Compound; System; Theory; Remark; Integrated s spin density within the atom's PAW sphere [electrons]; Atomic p spin population (PAW sphere) [electrons]
amorphous InGaZnO4 (cooled at 3 K/ps); "O atom (neighbours Ga at 1.90 Å (which has 3 O), Zn at 1.95 Å (4 O), Zn at 2.00 Å (4 O), Zn at 2.05 Å (4 O); 2.84 Å from the defect) at an O vacancy (charge +1; the missing O was bonded to 1 Ga and 3 Zn; nearest metals Ga at 1.9 Å, Zn at 2.1 Å, Zn at 2.8 Å, Zn at 3.1 Å and Ga at 3.3 Å)"; DFT (r2SCAN); "a learned potential made the glass; it may ionize in a larger cell; this form is never the stable one in HSE06"; 0.007; 0.058